Computed values

* FeF3 [R32]: r²SCAN+U magnetic moment 0.00 μB per atom
* MnAs (manganese arsenide) [P3m1]: r²SCAN magnetic moment 0.00 μB per atom; vs lab value: MnAs (NiAs type, P63/mmc): saturation moment per atom = 1.7 μB